DFT results

Formula & Case & Functional & Highest harmonic wavenumber [cm-1] \\
\hline
CrO$_3$(O$_2$)²⁻ ion in water solution & tetrahedral, singlet, ligand bound by 1 O; ligand, in any protonation state: peroxide & B3LYP-D4/C-PCM with no outer waters & 956 \\
[PtCl(OH)(H$_2$O)$_2$](aq) & S = 0 state in square-planar geometry & B3LYP-D4/C-PCM with no outer waters & 3778 \\
aqueous [Cu(C3H4N2)(H2O)2]⁺ & distorted T-shaped, singlet, ligand bound by 1 ring N, protonated at ring N; ligand, in any protonation state: imidazole & B3LYP-D4/C-PCM with no outer waters & 3842 \\
aqueous-phase [SnCl$_5$(H$_2$O)]− & oct., spin mult. 1 & B3LYP-D4/C-PCM with no outer waters & 3787 \\
[Ta(C$_3$H$_4$O$_3$)(OH)$_3$(H$_2$O)](aq) & distorted octahedral, singlet, ligand bound by 1 alcohol O and 1 carboxyl O; ligand, in any protonation state: L-lactate & B3LYP-D4/C-PCM with no outer waters & 3823 \\
[Ba(C$_6$H$_4$O$_2$)(H$_2$O)$_8$](aq) & distorted bicapped square antiprismatic, singlet, ligand bound by 2 phenolic O; ligand, in any protonation state: catecholate & B3LYP-D4/C-PCM with no outer waters & 3848 \\
aqueous-phase [CrCl(OH)$_3$(H$_2$O)$_2$]− & quartet state, octahedral geometry & B3LYP-D4/C-PCM with no outer waters & 3815 \\
[Sb(C$_4$H$_4$O$_6$)(OH)(H$_2$O)](aq) & seesaw, singlet, ligand bound by 1 alcohol O and 1 carboxyl O, protonated at alcohol O and carboxyl O; ligand, in any protonation state: L-tartrate & B3LYP-D4/C-PCM with no outer waters & 3815 \\
aqueous [Bi(NH3)5(H2O)2]³⁺ & distorted pentagonal bipyramidal, singlet & B3LYP-D4/C-PCM with no outer waters & 3841 \\
aqueous HSO3⁻ & singlet, protonated at O; ligand, in any protonation state: sulfite & B3LYP-D4/C-PCM with no outer waters & 3729 \\
[Zn(C$_2$H$_3$O$_2$)$_2$(H$_2$O)$_4$](aq) & octahedral, singlet, ligand bound by 2 carboxyl O; ligand, in any protonation state: acetate & B3LYP-D4/C-PCM with no outer waters & 3832 \\
[Au(C$_2$H$_4$O$_2$)(OH)(H$_2$O)$_2$]²⁺ in aqueous solution & square planar, singlet, ligand bound by 1 carboxyl O, protonated at carboxyl O; ligand, in any protonation state: acetate & B3LYP-D4/C-PCM with no outer waters & 3718 \\